Simulation summary

We ran r2SCAN+rVV10 on Pd on Pb's site in galena (PbS) [Fm-3m] and found that its r_min(Pd–S), charge state q = 0 is 2.44 Å, its Δr(Pd) from the lattice site, q = 0 is 0.00 Å, its r_min(Pd–S), charge state q = -2 is 2.42 Å and its Δr(Pd) from the lattice site, q = -2 is 1.46 Å.
When Pd_i in sphalerite (ZnS) is calculated with DD-RSH-CAM, the r_min(Pd–S), charge state q = +2 is 2.45 Å, the r_min(Pd–Zn), charge state q = +1 is 2.55 Å and the r_min(Pd–S), charge state q = 0 is 2.39 Å.
We ran r²SCAN on Pd on Zn's site in Zn4SeS3 [P-43m] (an ordered alloy) and found that its r_min(Pd–S), charge state q = 0 is 2.39 Å, its Δr(Pd) from the lattice site, q = 0 is 0.26 Å, its r_min(Pd–S), charge state q = -1 is 2.35 Å, its Δr(Pd) from the lattice site, q = -1 is 0.40 Å, its r_min(Pd–S), charge state q = -2 is 2.39 Å and its Δr(Pd) from the lattice site, q = -2 is 0.86 Å.
When Pd_Mo in 3R-MoS2 [#160] is calculated with HSE06, the r_min(Pd–S), charge state q = 0 is 2.31 Å, the Δr(Pd) from the lattice site, q = 0 is 0.53 Å, the r_min(Pd–S), charge state q = -1 is 2.31 Å, the Δr(Pd) from the lattice site, q = -1 is 0.60 Å, the r_min(Pd–S), charge state q = -2 is 2.30 Å and the Δr(Pd) from the lattice site, q = -2 is 0.61 Å.